Crystal; Symmetry; System; Functional; Result
FePd2; Pnma, no. 62; -; DFT (PBEsol); net moment 1.25 μB per atom
HgPd2Ag; Fm-3m; -; DFT (LDA); "density of states within about 0.2 eV of the Fermi level 0.264 states/eV per atom; mean Fermi velocity 8.210 10⁵ m/s"
Nb10W; C2/m, no. 12; -; HSEsol; volume 17.2 Å³ per atom
CoNi2Cd; P4/mmm, no. 123; -; PET-OMat-S (machine-learned potential); "elastic constant C44 77.73 GPa; Poisson's ratio (Hill average) 0.332; longitudinal speed of sound in a polycrystal 4.836 km/s; transverse speed of sound in a polycrystal 2.424 km/s; elastic Debye temperature 343.8 K"
LuHI2; P63/mmc, no. 194; uniaxial strain ε = +1.6% along [11-20]; ωB97X; calculated band gap 8.08 eV
CsRb2ReO4; I-4, no. 82; -; r²SCAN-L; volume 21.8 Å³ per atom
PtCu5Al4; P3m1; -3.6% biaxial strain in the (0001) plane; SevenNet-l3i5 (machine-learned potential); volume 13.3 Å³ per atom
Li3GaH6; C2/m, no. 12; -; MS2; hole mass (harmonic mean over directions) 0.458 m_e